gaseous TeH(OtBu) (name: (tert-butoxo)hydridotellurium) was studied in ωB97X-D3(BJ), where its r(Te-H) (center to ligand) equals 1.662 Å, its tellurium–oxygen distance equals 1.950 Å and its angle between the Te–H and Te–O bonds equals 96 deg.